| Crystal | Case | Theory | Remark | Total energy relative to the wurtzite structure [meV per formula unit] |
|---|---|---|---|---|
| zinc blende AlN with B on 8.33% of the cation sites and Gd on 8.33% of the cation sites | stress-free, one quasi-random Al40B4Gd4N48 cell | HSE06 on r²SCAN+rVV10 geometries | not checked against measurements | 55.2 |
| planar-constrained hexagonal h-Al0.75Sc0.25N with 2.08% of the cations replaced by Mg and 2.08% by Si | fully relaxed, single Al34Sc12SiMgN48 SQS | HSE06 on r²SCAN+rVV10 geometries | not checked against measurements | 112.4 |
| Zn0.67Mg0.33O in the NaCl (B1) structure with 12.5% lanthanum on the metal sites and compensating metal vacancies on 6.25% of them | fully relaxed, single Zn23Mg16La6O48 SQS | r²SCAN+rVV10 | this method missed its lab check | 28.7 |
| zinc blende GaN co-doped with 37.5% Zn and 12.5% Mo on the cation sites | fully relaxed, single Ga24Zn18Mo6N48 SQS | r²SCAN+rVV10 | not checked against measurements; a structure wasn't relaxed in its final electronic state; a structure has almost no gap, so the k-mesh may be too coarse; sensitive to the k-mesh or electronic state | -42.7 |
| zinc blende AlN co-doped with 4.17% Sr and 4.17% Zr on the cation sites | fully relaxed, single Al44Sr2Zr2N48 SQS | HSE06 on r²SCAN+rVV10 geometries | not checked against measurements | 78.8 |
| planar-constrained hexagonal h-AlN with 4.17% of the cations replaced by Ga and 4.17% by Y | fully relaxed, single Al44Ga2Y2N48 SQS | LDA | not checked against measurements | 196.4 |
| zinc blende GaN doped with 16.7% Sb on the cation sites | fully relaxed, single Ga40Sb8N48 SQS | r²SCAN+rVV10 | not checked against measurements; sensitive to the k-mesh or electronic state | 6.6 |
| planar-constrained hexagonal h-AlN with 12.5% of the cations replaced by Li and 12.5% by Ta | fully relaxed, single Al36Li6Ta6N48 SQS | PBEsol | not checked against measurements | 18.4 |